Calculated properties

Task: estimate the HISS result for a vacant In site in bixbyite indium oxide (space group Ia-3) (on In bonded to 6 O at 2.18 Å on average, magnetization 1 μB per cell at charge -2 and 0 μB per cell at charge -3, not the lowest-energy form at charge -2) (remark: one charge is never the lowest (negative U); the host also self-traps holes; such values missed their lab check).
Answer: photoluminescence linewidth at 0 K for recombination of a valence-band hole with the defect in charge state -3 0.49 eV

Q: What does ωB97M-V//ωB97X-D3(BJ) give for gaseous Ti(NH2)(NMe2)⁻ (anion of: amido(dimethylamido)titanium)?
A: The multiplicity of the most stable spin state is 2.

Q: What does rev-vdW-DF2 on r2SCAN+rVV10 geometries give for one HF molecule in fluorinated silica glass (SiOF) at 7 at.% F (simulated as Si36F8O68) (lowest-energy solute site in one amorphous cell, centred 2.54 Å from the nearest atom of the solute-free host, minimum solute–host separation r(H–F) = 1.69 Å) (remark: not checked against measurements; the glass is a bond-switching model)?
A: The insertion energy (from the gas phase, negative when bound) is -0.37 eV.

Task: estimate the r2SCAN+rVV10 on rev-vdW-DF2 geometries result for an ordered monolayer of the thiol C11H24S (R-SH → RS* + H*, R = undecyl, H* on a surface anion) on bare (0001) surface of α-Al2O3 (remark: this kind of calculation missed its lab check).
Answer: SAM packing density with the lowest energy per adsorbate (2.56 vs 3.41 vs 5.11) 2.56 molecules/nm²

Q: What does r2SCAN-D4//ωB97X-D3(BJ) give for the gas-phase dissociative ionization e⁻ + Si(nPr)F3 → SiF3 + nPr⁺ (rearranged) + 2 e⁻ (remark: not checked against measurements)?
A: The thermochemical reaction threshold ΔE(0 K) is 11.11 eV.

Q: What does optB88-vdW//rev-vdW-DF2 give for TaF5 adsorbed on the Al-terminated Al3Ta(110) surface (remark: the same calculation in rev-vdW-DF2 missed its lab check)?
A: The surface binding energy of the adsorbate, Eb (negative if bound) is -2.34 eV and the formation energy with Ta(s), HF(g) and H2(g) as reference states is -8.07 eV.

Q: What does r2SCAN+rVV10 give for a fully strained (unrelaxed in-plane) epitaxial Rh layer on Ni(100)?
A: The epitaxial strain vs. relaxed fcc (100) of the film material (tension > 0) is -8.5 %.

Task: estimate the r²SCAN result for Ca incorporated on the Si sublattice in zinc-blende silicon carbide (charge state +1, 3 unpaired electrons).
Answer: Ca off-centering distance d_off 0.03 angstrom

Q: What does rev-vdW-DF2//r2SCAN+rVV10 give for the etch step (*Si)2(*SiH)SiF + H2O(g) → (*Si)(*SiH)SiF(OH) + *SiH (H2O breaking the Si-Si back bond) on Si(100)-(2×1) slab fully H-capped at the dimers, one H per dimer atom (cell area 1.18 nm²) (remark: not checked against measurements)?
A: The pre-reaction adsorption energy, negative for a bound state is -0.30 eV and the energy of the product relative to the separated reactants is -0.34 eV.

Task: estimate the HSE06 ΔSCF on r2SCAN geometries result for an O atom (neighbours Zn at 1.94 Å (which has 4 O), Ga at 1.98 Å (4 O), In at 2.24 Å (5 O), In at 2.32 Å (6 O); 2.32 Å from the defect) at an O vacancy (charge +2; the missing O was bonded to 2 Ga and 1 Zn; nearest metals Ga at 2.1 Å, Zn at 2.4 Å, Zn at 3.1 Å, Ga at 3.2 Å and Zn at 3.5 Å) in amorphous In-Ga-Zn oxide (In:Ga:Zn = 1:1:2) (remark: not checked against measurements; a learned potential made the glass; without the cell's charged background, about 0.2 eV higher per unit of positive charge).
Answer: XPS chemical shift ΔEb of the O 1s level relative to its mean in the defect-free film 0.89 eV

Task: estimate the CCSD(T)//ωB97X-D3(BJ) result for the gas-phase dissociative electron attachment e⁻ + BCl2I → BClI⁻ + Cl (remark: not checked against measurements).
Answer: thermochemical reaction threshold ΔE(0 K) 3.19 eV

Q: What does HSE06 give for O vacancy with 2 added H atoms near the amorphous Al2O3/amorphous InGa3Zn2O8 interface (in the amorphous Al2O3, 5.2 Å away from interface 1) (remark: one site in one model; a lower structure may be missing; not checked against measurements)?
A: The total detachment energy of 2 H to free atoms at unchanged charge state +2 is 5.82 eV and the Eb relative to 2 free H atoms (positive if bound), EF at the CBM of a-InGa3Zn2O8 is 5.82 eV.

Task: estimate the transition-state theory on rev-vdW-DF2//r2SCAN+rVV10 result for the reaction O-H* + Ta(NtBu)(NMe2)3 → O-Ta(NtBu)(NMe2)2* + HNMe2 (Ta(NtBu)(NMe2)3 = (tert-butylimido)tris(dimethylamido)tantalum) on amorphous SiO2 with 4.1 OH per nm² (1.45 nm² cell, gas at 10 Pa) (remark: not checked against measurements; one patch of a glass that a learned potential made; the slab has a lower form).
Answer: kB T² d ln k_des/dT for the gaseous product at 250 °C 0.54 eV and lg(k_des/s⁻¹) for gaseous product desorption, T = 250 °C 13.0

Task: estimate the r2SCAN-D4//ωB97X-D3(BJ) result for the gas-phase EI fragmentation pathway FSO3H + e⁻ → HOSFO + O⁺ + 2e⁻ (parent molecule: fluorosulfonic acid) (remark: not checked against measurements).
Answer: thermochemical reaction threshold ΔE(0 K) 18.14 eV

Q: What does r2SCAN on r2SCAN+rVV10 geometries give for an F atom (bonded to C; F-C 1.35 Å; one of 3 alike) of intact adsorbed hexafluoroacetylacetone (enol) on clean C54-TiSi2(001) slab (0.64 nm⁻² coverage) (remark: the thin slab distorts; the surface is metastable, as it has a lower form)?
A: The Bader charge on F in the ground state is -0.67 e, the Bader charge of F with the core hole (hole charge included) is 0.04 e, the Bader electrons gained by the adsorbate upon core-hole creation (overestimates the charge transfer) is 0.42 and the peak-to-peak variation of the initial-state fluorine 1s shift among like atoms is 0.15 eV.

Task: estimate the ωB97X-D3(BJ) result for gaseous HfBr(NMe2) (name: bromo(dimethylamido)hafnium).
Answer: Hf Hirshfeld charge 0.35 e, Br Hirshfeld charge -0.23 e and Hirshfeld group charge q(NMe₂) -0.12 e

Q: What does r2SCAN-D4//ωB97X-D3(BJ) give for the gas-phase dissociative electron attachment e⁻ + HfEtCl2 → HfEtCl⁻ + Cl (remark: not checked against measurements)?
A: The thermochemical reaction threshold ΔE(0 K) is 4.65 eV.

Q: What does binary-encounter-Bethe (BEB) theory on Hartree-Fock orbitals with an ωB97M-V threshold give for gaseous NbO(OMe)2 (name: dimethoxooxoniobium) (remark: not checked against measurements; Hartree-Fock's electronic state may differ from DFT's)?
A: The total electron-impact ionization cross section at the peak is 13.9 Å² and the electron ionization (EI) cross-section peak energy is 87 eV.

Task: estimate the r²SCAN result for an In atom (bonded to 5 O; 3.56 Å from the defect) at an O vacancy holding two H (charge +2; as one H on metal and a hydroxyl; the missing O was bonded to 1 In and 3 Zn; nearest metals Zn at 1.7 Å, Zn at 2.2 Å, Zn at 2.2 Å, In at 2.5 Å and Zn at 3.0 Å) in amorphous In-Ga-Zn-O (In:Ga:Zn = 2:1:3) (remark: such values missed their lab check, which had only other elements; a learned potential made the glass).
Answer: C_Q(¹¹⁵In) 178 MHz and quadrupole asymmetry parameter η 0.57

Task: estimate the PBE0-D3(BJ)/SMD//B3LYP-D4 result for Si–N bond cleavage in Si(NH2)F2-N(SiH3)2 (silicon nitride cluster model) via acid hydrolysis with aqueous H3O⁺ (3 additional explicit H₂O, etchant at 1 mol L⁻¹, associative reaction path) (remark: this method missed its lab check).
Answer: Gibbs free energy of association of the separated reactants into the reactant complex at 25 °C 22.4 kJ/mol, relative Gibbs energy of TS1 (Si-O formation, 25 °C, separated reactants taken as zero) 37.4 kJ/mol, ΔG for forming the first intermediate, an adduct, from the separate reactants at 25 °C -2.1 kJ/mol, G(INT2, adduct) − G(separated reactants) at 25 °C -2.3 kJ/mol, free energy of the H-transfer transition state TS3 relative to the isolated reactants at 25 °C 13.1 kJ/mol and Gibbs energy of the third reaction intermediate (adduct) minus the summed Gibbs energies of the individual reactants at 25 °C -5.5 kJ/mol

Q: What does r2SCAN+rVV10 give for the reaction SiH4(g) → SiH3* + H* (dissociative adsorption) at the two atoms of one dimer (bare Si and bare Si) on clean Si(001)-(2×1) with one subsurface P atom just below the reaction site (surface supercell of 2.36 nm²) (remark: not checked against measurements)?
A: The adsorption energy prior to reaction, negative for binding is -0.37 eV and the E(product) − E(separated reactants) is -2.34 eV.

Task: estimate the ωB97M(2)//PBE0-D3(BJ) result for the gas-phase reaction Rh(MeCp)(CO)2 + H2 → RhH(CO)2 + MeCpH (remark: not checked against measurements).
Answer: reaction enthalpy ΔHr at T = 298 K 207.9 kJ/mol

Q: What does HSE06 give for near-interface oxygen vacancy in a-HfO2/a-InGaZnO4 (0.5 Å into the amorphous InGaZnO4 from interface 2, total charge +1, reaction: H in the O vacancy → the vacancy + H on a nearby anion) (remark: one path at one site in one model; not checked against measurements)?
A: The barrier for the forward reaction is 1.50 eV.

Task: estimate the PBE0-D3(BJ)//ωB97X-D3(BJ) result for the removal of AsH3 from gaseous GaH2(AsH3) to leave GaH2 (remark: not checked against measurements).
Answer: dissociation energy at 0 K 0.42 eV

Q: What does DD-PBE0 give for an interstitial O2 molecule in amorphous In-Ga-Zn oxide (In:Ga:Zn = 3:2:1) (at a site beside a void where it rests at charge 0 as a triplet O2 molecule, with O bonded to no metal, and O bonded to no metal, Fermi level at the conduction band minimum, against O2 gas) (remark: a learned potential made the glass; not checked against measurements, and a related check on crystals missed; without dispersion; one site in one model)?
A: The ΔEf (charge 0) is 0.44 eV and the ΔEf (charge -1) is 0.30 eV.

Q: What does TASK on r2SCAN geometries give for SiGe (F-43m) with Ga on 0.926% of the Ge sites (2.2×10²⁰ cm⁻³) (ordered alloy, periodic array of neutral dopants, at the undoped r2SCAN lattice, no spin-orbit coupling) (remark: not checked against measurements)?
A: The Ω_cell × rms hole–dopant matrix element Mkk′ for k and k′ 0.38 Å⁻¹ apart at 0.14 eV from the band edge is 98 eV Å³.

Task: estimate the r2SCAN on HSE06 geometries result for the N–Zn complex (N_O–Zn_Ga) in IGZO (InGaZnO4) (space group P2/m) (Ga and Zn ordered in rows, charge +1, spin 1/2, on the O site with 2 Ga and 2 Zn at a mean 1.99 Å, about Cs symmetry, nucleus: Ga with 3 O at 1.84 Å and 1 N at 1.88 Å, 1.88 Å from the atom with the most spin) (remark: this charge is never the stable one; the isotropic part lacks core polarization; in a test radical the isotropic part was over 25% off the all-electron value).
Answer: ⁶⁹Ga isotropic hyperfine coupling -81.3 MHz and ⁶⁹Ga anisotropic hyperfine parameter b (A∥ = a + 2b) 2.32 MHz

Q: What does r²SCAN give for an extra Ru atom in amorphous ZrO2 (charge +4, Fermi level at mid-gap, mean over cells' lowest sites) (remark: not checked against measurements; a learned potential made the glass)?
A: The solution energy referenced to bulk Ru is 2.45 eV and the solution energy relative to an isolated Ru atom is -3.82 eV.

Task: estimate the RPBE result for the La adatom on La-terminated C15 Al2La(111) (ideal cut) (remark: the same calculation in r2SCAN missed its lab check on pure metals' adatoms; may include the magnetism of the slab's underside; another, rearranged cut of this plane is lower; this ideal face wouldn't be stable in equilibrium).
Answer: migration activation energy 0.21 eV and Arrhenius activation energy for diffusion (formation + migration), stoichiometric material at 300 °C 1.58 eV

Task: estimate the r²SCAN result for Rh (space group Fm-3m) (in shear on (111) along [-1-12], other stresses relaxed).
Answer: minimum eigenvalue of the acoustic tensor at 17.5% shear strain 30.1 GPa

Q: What does LC-ωPBE-D3(BJ)/SMD//B3LYP-D4 with no outer waters give for the aqueous conversion of [CoF3(H2O)2]⁻ (trigonal bipyramidal, quartet) to [CoF3(H2O)3]⁻ (octahedral, quartet) (balanced with H2O(l)) (remark: not checked against measurements)?
A: The standard Gibbs energy difference (products − reactants) at 25 °C is 25.3 kJ/mol.

Q: What does PBEsol give for perovskite-phase SrZrO3 (Pnma, relaxed to zero stress, pseudocubic a ≤ b ≤ c, monodomain, T = 0 K, strain held fixed)?
A: The static k-value in the a direction is 39.5, the static permittivity εb is 36.2 and the total (ionic + electronic) dielectric constant in the c direction is 36.2.